Simulation summary

Within WC, Cd<sub>3</sub>ZnS<sub>2</sub>Se<sub>2</sub> (Pm) is found to have an effective mass of electrons of 0.09 m₀.
Within r²SCAN+D3(BJ), TaWS<sub>2</sub>Se<sub>2</sub> (Pm) is found to have an average volume per atom of 20 Å³ per atom.
AlGaN2 (P3m1) (1 + 1 superlattice) was studied in DFT (LDA), where its effective mass of electrons equals 0.23 m₀.
Within EAM (force field), Fe2Pt4CuNi (P4/mmm) (1 + 1 superlattice) (remark: not the ground state) is found to have a bulk modulus B of 207 GPa.
Within DFT-r2SCAN, HfVO4 (P-421m) (2 + 2 superlattice) is found to have a heat of formation of -3.2 eV atom⁻¹.
Within PBE+D3(BJ), a sheet of WS2 is found to have a heat of formation of -0.9 eV atom⁻¹.
Within PBE0@PBE, Cd<sub>2</sub>MgZnS<sub>2</sub>Se<sub>2</sub> (P3m1) (superlattice period 1 + 1) is found to have a computed energy gap of 3.2 eV.
Within DFT-HSE06, a freestanding sheet of indium monotelluride is found to have an electron affinity (EA) of 3.5 eV.
In<sub>3</sub>GaTe<sub>2</sub>SeS (P3m1) (superlattice period 1 + 1) was studied in DFT (LDA) (remark: doubtful: it includes the strain energy of another functional's geometry), where its heat of formation equals -0.4 eV atom⁻¹.
CoCu (P4/mmm) (superlattice period 3 + 3) was studied in DFT-PBEsol (remark: doubtful: it includes the strain energy of another functional's geometry), where its heat of formation equals 0.1 eV atom⁻¹.
Within MACE-MPA-0 (machine-learned potential), NbP (I41md) is found to have a heat of formation of -1.0 eV atom⁻¹.
KLaRu<sub>2</sub>O<sub>6</sub> (P4/mmm) was studied in DFT-PBE (remark: doubtful: it includes the strain energy of another functional's geometry), where its heat of formation equals -1.7 eV atom⁻¹.
SnTiSe4 (I-4) was studied in r²SCAN+rVV10, where its hole effective mass m<sub>h</sub>* harmonically averaged over directions equals 0.729 m₀.
Within PET-OMat-S (machine-learned potential), HfBiZn (Pmmn) (superlattice period 2 + 2) is found to have an average volume per atom of 25 Å³ per atom.
Within PW91, Mg<sub>2</sub>ZnCuO<sub>4</sub> (P-6m2) (superlattice period 1 + 1) is found to have a computed energy gap of 0.0 eV.
A freestanding sheet of BiSbSTe<sub>2</sub> (two monolayers stacked with a 180° twist, tellurium above tellurium) was studied in PBE+D3 (remark: doubtful), where its ionisation energy equals 4.9 eV.
A sheet of BiSbSeTe2 (two layers, parallel, Te over Se) was studied in r²SCAN+rVV10 (remark: doubtful), where its electron affinity (EA) equals 4.4 eV.
DyLuIr<sub>6</sub>B<sub>4</sub> (P6/mmm) (superlattice period 1 + 1) was studied in DFT-PBEsol, where its magnetic moment equals 0.4 Bohr magnetons per atom.
Within DFT-PBE, Ta<sub>2</sub>HfNbV<sub>2</sub>C<sub>4</sub> (Pm) (superlattice period 1 + 1) is found to have a DOS near E<sub>F</sub> (about ±0.4 eV) of 0.345 states/eV per atom.
Within DFT-PBE, BaSrZn2N2F2 (P21/m) (2 + 2 superlattice) is found to have an average distance from Ba to its 4 nearest neighbors of 2.602 Å and an average distance from Sr to its 4 nearest neighbors of 2.427 Å.
BaSrF<sub>4</sub> (P4/nmm) (superlattice period 2 + 2) was studied in DFT-PBE, where its effective mass of electrons equals 0.50 m₀.
K2TlInO2Se2 (Pmm2) (2 + 2 superlattice) was studied in DFT-PBEsol, where its average distance from Tl to its 2 nearest neighbors equals 2.210 Å.
Within DFT-PBEsol, HfTaNbC<sub>3</sub> (P3m1) is found to have an a-axis length of 3.181 Å, a c of 7.778 Å, a ρ of 11.90 g cm⁻³, an average nearest-neighbour interatomic distance of 2.235 Å and an average distance from Hf to its 6 nearest neighbors of 2.279 Å.
HfMoV2O8 (C222) (1 + 1 superlattice) was studied in PBE+U, where its magnetic moment equals 0.3 Bohr magnetons per atom.
Within DFT-PBE, ZrTiSi2N4O2 (P1) (1 + 1 superlattice) is found to have an effective mass of electrons of 2.81 m₀.
Within PBE+D3(BJ), ZrTiSe4 (P-3m1) is found to have a single-crystal elastic constant C33 of 55.05 GPa, a single-crystal elastic constant C44 of 18.03 GPa and a ν<sub>VRH</sub> of 0.209.
Within DFT (LDA), CrMo (Cmmm) (1 + 1 superlattice) is found to have a DOS near E<sub>F</sub> (about ±0.4 eV) of 0.802 states/eV per atom, a free-carrier plasma energy averaged over all directions of 7.774 eV and a ρ × λ (directional average) of 5.584 10⁻¹⁶ Ω m².
A freestanding sheet of HfSTe (bilayer, parallel stacking, Te over S) was studied in MS2 (remark: doubtful), where its work function φ equals 4.9 eV.
strontium hydride (Fm-3m) was studied in r²SCAN+D3(BJ), where its computed energy gap equals 1.2 eV.
Within PET-OMAD-S (machine-learned potential), CuAu-ordered Ga<sub>2</sub>AsP is found to have an average volume per atom of 21 Å³ per atom.
Within DFT-r2SCAN, ThPS (P4/nmm) is found to have a heat of formation of -1.8 eV atom⁻¹.
Within DFT-PBEsol, BaSrHf2O6 (Fm-3m) is found to have an a-axis length of 8.252 Å, a ρ of 8.012 g cm⁻³, an average nearest-neighbour interatomic distance of 2.234 Å and an average distance from Hf to its 6 nearest neighbors of 2.063 Å.